GGA-PBEsol gives Co_Al at the Σ3 (111)[1-10] STGB in CsCl-type RhAl (Γ = 1/0.61 atoms/nm²) (remark: not checked against measurements) a min E_seg vs. substitutional solute in bulk RhAl (E_seg < 0: segregation favored) of -0.17 eV.
r²SCAN+rVV10 gives the reaction Ru(tmm)(CO)3 → Ru(tmm)(CO)2* + CO (Ru(tmm)(CO)3 = tricarbonyl(trimethylenemethane)ruthenium) at a full inhibitor layer of 1,2,4-triazole (bound by triazole + OH* → C2H2N3* + H2O; 3.4 per nm²), less one molecule per cell, on amorphous SiO2 with 4.1 OH per nm² (1.45 nm² cell) (remark: not checked against measurements; one patch of a glass that a learned potential made; the slab has a lower form) an apparent barrier (transition state vs. separated reactants) of 1.35 eV, an activation barrier from the adsorbed state of 2.01 eV, an ETS(inhibited) − ETS(uninhibited), each at its best site of 0.31 eV, an energy change of reaction from isolated reactants to adsorbed products of 1.06 eV and a reaction energy from the separated reactants to the separated products of 1.32 eV.
LAK on r²SCAN geometries predicts that an O atom (bonded to 1 In and 3 Zn; 3.40 Å from the defect) at interstitial H (charge -1; as H on metal; nearest metals In at 1.8 Å, In at 2.1 Å, Zn at 2.3 Å, In at 3.2 Å and In at 3.3 Å) in amorphous indium gallium zinc oxide with an atomic ratio of In:Ga:Zn = 5:1:3 (remark: such values missed their lab check; a learned potential made the glass; usually not the lowest form at this charge; includes a lasting rearrangement of the glass) has a C_Q(¹⁷O) of -2.22 MHz.
HSE06 hybrid DFT gives interstitial O next to interstitial O in HfZrO4 (Pc) (polar orthorhombic phase, Hf and Zr in alternate (001) planes, charge -1, spin 1/2, about C1 symmetry, nucleus: O with 1 Zr at 2.06 Å and 2 Hf at 2.07 to 2.18 Å, 2.55 Å from the atom with the most spin) (remark: this charge is never the stable one) an isotropic part of the ¹⁷O hyperfine tensor of -5.16 MHz, an A_dip(¹⁷O) (A∥ = A_iso + 2A_dip) of -4.55 MHz, a ¹⁷O quadrupole coupling constant of 1.80 MHz, an EFG asymmetry parameter η of 0.59, a N↑ − N↓ in the atom's Voronoi cell of 0.024 electrons and a s-projected spin magnetization within the atom's PAW sphere of 0.001 electrons.
r2SCAN meta-GGA predicts that an O atom (bonded to 4 In; to 3 In without the defect; 2.91 Å from the defect) at an O vacancy holding one H (charge -1; as H on metal; the missing O was bonded to 1 In, 1 Ga and 1 Zn; nearest metals Zn at 1.8 Å, In at 2.4 Å, Ga at 2.8 Å, In at 2.9 Å and Zn at 3.0 Å) in InGaZnO4 (amorphous, low density, 5.53 g/cm³) (remark: not checked against measurements; a learned potential made the glass; metals trap two of the electrons, and in HSE06 such forms are almost never as stable as charge +1; includes a lasting rearrangement of the glass; without the cell's charged background, about 0.2 eV higher per unit of positive charge; with the core hole its sign may differ) has an initial-state oxygen 1s core-electron binding energy minus its mean value in the film without defects of -0.03 eV and an O 1s binding energy shift without final-state effects, relative to the same atom in the absence of the defect of 0.04 eV.
DLPNO-CCSD(T)/CBS//B3LYP-D4 plus ωB97M-V/SMD solvation predicts that Si–Si bond rupture by HCl in an aqueous medium for silicon modeled as SiH3-SiH3 (direct mechanism with no adduct intermediate, 3 additional explicit waters, preformed etchant complex at 1 mol/L) (remark: this method missed its lab check; a structure keeps a stray imaginary mode) has a Gibbs energy ΔG of the post-reactive complex relative to the reactants at infinite separation (25 °C) of -42.0 kJ mol⁻¹.
HSE06 at r²SCAN's lattice gives Mg on Si's site next to interstitial H in 4H-SiC (P63mc) (4H polytype, charge 0, C1 but nearly Cs symmetry, local vibrational mode: the 2nd highest of 3, a bend or wag of H across its bond to C) a harmonic vibrational frequency (96-site supercell, single k-point) of 1238 cm^-1.
r²SCAN+rVV10 predicts that the reaction SiH3* → SiH2* + H* (decomposition of an adsorbed fragment; the group's H moves to a surface Ge atom that is three or more bonds from its site, and its Si atom bonds to a surface Ge atom that is two bonds from its site) at the two atoms of one dimer (Ge-SiH3 and Ge-H) on otherwise clean Si(001)-2×1, with its top layer of Ge (2.36 nm² cell) (remark: this method missed its lab check on barriers; a state with two lone dangling bonds may have a lower, spin-polarized form) has a forward reaction barrier, Ea,fwd of 1.47 eV and a backward reaction barrier of 1.40 eV.
optB88-vdW//rev-vdW-DF2 gives dissociation of adsorbed SiH2I2 into SiHI2* and H* on Si-terminated NiSi2(111) (remark: not checked against measurements) an energy change of the surface reaction, each species adsorbed on its own of -0.87 eV.
ωB97M(2)//PBE0-D3(BJ) predicts that the gas-phase reaction (CH3)2NNH2 → CH3NCH2 + NH3 (remark: the same calculation in ωB97M-V missed its lab check on main-group barriers) has an enthalpy of activation at 298 K for a single step of 295.0 kJ mol⁻¹.
PBE0-D3(BJ) predicts that gaseous BMe2(acac) (acac: acetylacetonato) has a d_min(B-C), central atom to ligand of 1.590 Å, a d_max(B-C), center to ligand of 1.600 Å, a R(B-O), central atom-ligand of 1.551 Å, an intrinsic atomic orbital charge on the central B of 0.42 e and an atoms-in-molecules (AIM) charge of the central B atom of 2.12 e.
r²SCAN with HSE06 band edges predicts that interstitial Ta in ScAl7N8 (Cm) (an ordered alloy, in the growth that favours it most, with chemical potentials relative to the elements of -0.43 eV for Ta) (remark: a lower state may be missing; not converged with the cell's size; the host itself is unstable; the chemical potentials are unsure; not checked against measurements) has a formation energy (charge -1, Fermi level at VBM) of 15.14 eV.
r²SCAN+rVV10 gives yttrium-doped Ga0.75Sc0.25N, rocksalt phase, doping level 12.5% of cation sites (cell and ions relaxed to zero stress, single Ga30Sc12Y6N48 SQS cell) a Ga effective coordination number of 5.2, a mean Ga bond length of 2.110 Å, a Sc effective coordination number of 5.8, a mean Sc bond length of 2.213 Å, an Y effective coordination number of 5.8 and a mean Y bond length of 2.317 Å.
HSE06 ΔSCF on r²SCAN+rVV10 geometries gives an O atom (bonded to C and Hf, and to Hf of the surface) of intact adsorbed Hf(MeCp)2Me(OMe) on OH-terminated m-HfO2(-111) (terminal OH: 2.3 nm⁻², bridging OH: 2.3 nm⁻²) (adsorbed at a surface density of 0.76 × 10¹⁴ per cm²) (remark: its lab check passed, but had no case like this) an O 1s core ionization energy (relative to the vacuum level of the surface with no adsorbate, calibrated using one experimental peak) of 536.56 eV and an O 1s binding energy shift relative to the substrate peak of 1.37 eV.
r2SCAN meta-GGA predicts that As on Si's site in β-Si3N4 (P63/m) (net spin 0 μB at charge +1 and 1 μB at charge 0) (remark: one charge is never the lowest (negative U); such energies were too low in their lab check) has a vertical emission energy for radiative electron capture at charge state +1 of 0.73 eV, a vertical photoionisation energy for electron release from charge state 0 of 3.62 eV, a classical (Franck-Condon) emission energy for radiative hole capture at charge 0 of 1.37 eV and an optical ionization energy (vertical) for hole detrapping from charge +1 of 4.26 eV.
ωB97M-V/SMD//B3LYP-D4 gives the intermediate in the aqueous cleavage of the Si-Si bond of Si(SiH3)(OH)2-SiH3 (a cluster model of silicon) by HF2⁻ with NH4⁺ (3 further explicit waters, etchant at 1 mol/L, its parts already together, associative path; at this point: adduct) a Si(central)–Si(leaving) Wiberg index of 0.92, an IAO charge on the central Si atom of 1.11 e, an IAO atomic charge on the departing Si atom of 0.30 e and a Wiberg bond index of the newly formed Si–F bond of 0.32.
r2SCAN meta-GGA predicts that Ga,Nb co-doped antipolar orthorhombic Pbca HfO2 with 12.5% Ga and 12.5% Nb on the cation sites (cell and ions relaxed to zero stress, single Hf24Ga4Nb4O64 SQS cell) (remark: not checked against measurements) has an energy difference from the polar Pca2_1 phase, E − E(Pca2_1) of 21.3 meV per formula unit.
HSE06 hybrid DFT predicts that a Gd_{La} center in hexagonal lanthana (P-3m1, no. 164) (remark: the carriers may be the host's own; a charge may not be stable; a further charge may be stable) has a highest stable charge q of 2 e.
r²SCAN + T-matrix and Boltzmann transport predicts that an O_{Si} center in silicon (off-site O (O_i-vacancy-like), q = -1, spin moment 1 μB per defect, n_def = 1×10²⁰ cm⁻³, carrier scattering not included) (remark: this method missed its lab check on dopants that give free carriers; leaves out scattering by the defect's spin or reorientation) has a lattice thermal conductivity κL at 300 K for a boundary mean free path of 20 nm of 11.8 W/mK, a lattice thermal conductivity κL at 300 K for a boundary mean free path of 100 nm of 20.0 W/mK and a lattice thermal conductivity κL at 300 K for a boundary mean free path of 1000 nm of 29.9 W/mK.
RPBE gives a lone Al adatom on an Ta-doped Al(111) surface (1/4 of top-layer sites substituted) (remark: not checked against measurements; the added element's arrangement is assumed) a lowest hopping diffusion barrier of 0.301 eV and a surface exchange barrier of 0.386 eV.
r²SCAN+rVV10 gives an α-In2Se3/α-In2Se3 bilayer (top layer fourfold side up, bottom layer fourfold side down, stacking AbBcA BaCcB) (under +1% biaxial strain, stacking listed bottom to top, anions in uppercase) (remark: not checked against measurements) an E_VBM − E_vac (top-side vacuum, k at 0.42 of Γ→K) of -5.332 eV, a projected weight of the highest-energy valence band state on layer 1 from the bottom of 51 %, a projected weight of the highest-energy valence band state on layer 2 from the bottom of 49 %, an E_CBM at Γ w.r.t. the vacuum above the top surface of -4.382 eV, a projected weight of the lowest-energy conduction band state on layer 1 from the bottom of 49 % and a projected weight of the lowest-energy conduction band state on layer 2 from the bottom of 51 %.
HSE06 on r²SCAN geometries gives an O atom (bonded to 3 In and 1 Zn; 2.71 Å from the defect) at an O vacancy holding two H (charge 0; as two H on metals; the missing O was bonded to 3 In; nearest metals In at 2.0 Å, In at 2.1 Å, In at 2.3 Å, In at 2.8 Å and In at 3.3 Å) in a-InZnO (In:Zn = 5:1) (remark: such values missed their lab check; a learned potential made the glass) a C_Q(¹⁷O) of -1.63 MHz.
HSE06 hybrid DFT gives N occupying the oxygen site in amorphous 1:1:2 In-Ga-Zn oxide (O site, originally CN = 3 with r(O–Ga) = 1.80, 1.88 Å and r(O–Zn) = 1.96 Å) (remark: a learned potential made the glass; not checked against measurements, and a related check on crystals missed; one site in one model) a (+/−) defect level above the top of the valence band of 1.38 eV.
optB88-vdW//rev-vdW-DF2 predicts that Cl transfer from adsorbed SiClN(C(CH3)(NCH(CH3)2))(CH(CH3)2) to the Co/Si-terminated CoSi(100) surface (forming SiN(C(CH3)(NCH(CH3)2))(CH(CH3)2)* and Cl*) (remark: not checked against measurements) has an energy change of the surface reaction, each species adsorbed on its own of 0.19 eV.